β-carborundum, Cr(C), charge state +1, 3 unpaired electrons, off-site Cr resembling a vacancy-interstitial pair, free-carrier scattering neglected, defect concentration 1 × 10²⁰ cm⁻³ / r²SCAN + T-matrix and Boltzmann transport (remark: this method missed its lab check on dopants that give free carriers; the defect's scattering is probably a little low; leaves out scattering by the defect's spin or reorientation; may not be converged in the phonon mesh) / suppression of the phonon thermal conductivity at room temperature 64 % / extra thermal resistivity at room temperature 3.5 m K/kW
the gas-phase dissociative electron attachment e⁻ + PN → P⁻ + N, parent molecule: phosphorus mononitride / r²SCAN-D4//ωB97X-D3(BJ) (remark: not checked against measurements) / thermodynamic energy threshold E_thr at 0 K 5.12 eV
gaseous MoCl2⁺, cation of: molybdenum dichloride / ωB97M-V//ωB97X-D3(BJ) / spin multiplicity of the ground state 4
Nb(110) with 0.8 F per nm² on its terrace, etch step *NbOF + *F → NbOF2(g) (the Nb is an adatom, and takes F from the terrace), 1.23 nm² cell / rev-vdW-DF2//r²SCAN+rVV10 (remark: not checked against measurements; the open-shell product is less sure) / ΔE_rxn (to separated products) 4.44 eV / desorption energy of the product molecule 3.92 eV